Formula  Space group  System  Theory  Remark  Result
monoclinic ZrO2  P21/c  Hf on Zr's site next to interstitial O, charge -1, spin 1/2, about C1 symmetry, nucleus: O with 3 Zr at 2.05 to 2.16 Å, 2.51 Å from the atom with the most spin  DD-PBE0 on HSE06 geometries  this charge is never the stable one; the sign means little, as η is near 1  nuclear quadrupole coupling constant of ¹⁷O 0.88 MHz
HfO2  Pca21  Ta on Hf's site next to interstitial H, charge -3, spin 1/2, about C1 symmetry, nucleus: O with 3 Hf at 2.04 to 2.61 Å and 1 Ta at 2.11 Å, 2.11 Å from the atom with the most spin  HSE  the electron may be partly the host's own; the sign means little, as η is near 1  nuclear quadrupole coupling constant of ¹⁷O 1.70 MHz; EFG asymmetry (V$_{xx}$ − V$_{yy}$)/V$_{zz}$ 0.94